First-principles data

formula; space group; system; functional; electron affinity [eV]
Ag2Te4O11; #2; (001) surface plane, terminated by a half layer of Te over Ag, from the bulk band edges; HSE06 hybrid DFT; 3.8
ScAl3C3 (scandium aluminum carbide); #194; (10-10) surface plane, terminated by Al2C (out of Al3C3) over AlC2 (out of Al3C3) and 2 Sc, from the bulk band edges; r2SCAN meta-GGA; 3.6
ordered Ba0.5Ca0.5CO3; #11; (100) surface plane, terminated by O over 2 O, from the bulk band edges; HSE06 hybrid DFT; 0.3
CaAgPO4; Cmcm; (001) surface, ending in half a plane of Ca over O, from the bulk band edges; r2SCAN meta-GGA; 1.9
potassium hexafluorogermanate (K2GeF6); #164; (0001) surface plane, terminated by K over 3 F, from the bulk band edges; r2SCAN meta-GGA; 1.1
Ag2HgGeTeS3; #8; (110) surface plane, terminated by a half layer of Hg over Te, from the bulk band edges; HSE06 hybrid DFT; 4.6
Ba2Sb2O2Se3; #12; (20-1) surface plane, terminated by Se over Sb, from the bulk band edges; r²SCAN+rVV10; 3.3
Cu2MnSiSe4; Pmn21; (010) surface, ending in 2 Se over 2 Cu, from the bulk band edges; r2SCAN meta-GGA; 3.8
Ba4ZrO6 (barium zirconium oxide); #167; (01-12) surface plane, terminated by a half layer of Ba over O, from the bulk band edges; r2SCAN meta-GGA; -0.5
hafnium pyrophosphate (HfP2O7); #205; (100) surface plane, terminated by O over P, from the bulk band edges; HSE06 hybrid DFT; 3.7
BiMgO(AsO4); #2; (01-1) surface plane, terminated by O over O, from the bulk band edges; r2SCAN meta-GGA; 4.1
MgSnF4 (magnesium tin fluoride); #2; (1-10) surface plane, terminated by a half layer of Sn2F2 over F, from the bulk band edges; r2SCAN meta-GGA; 2.3
ordered CaZr0.25Ti0.75SiO5; #2; (01-1) surface plane, terminated by O over O and Ca2Si2O2, from the bulk band edges; HSE06 hybrid DFT; 3.9
Ni2P2O7; C2/m; (010) surface, ending in Ni over 2 O, from the bulk band edges; HSE06 hybrid DFT; 2.6
zinc germanium nitride (ZnGeN2); #122; (110) surface plane, terminated by N over ZnGe, from the bulk band edges; HSE06 hybrid DFT; 3.7
MoF3; R-3c; (0001) surface, ending in half a plane of Mo over 3 F, from the bulk band edges; r²SCAN+U; 3.0